Calculated properties

compound, symmetry, method, shear modulus of elasticity [GPa], Young's modulus [GPa]
SrCa2Ni3Ir3, P2, r²SCAN, 57, 150
CuSc7O12, No. 146, r²SCAN, 86, 223
Ca2TeSe, No. 227, r2SCAN+rVV10, 32, 78
BeV2Si21O48, No. 5, r2SCAN+rVV10, 40, 89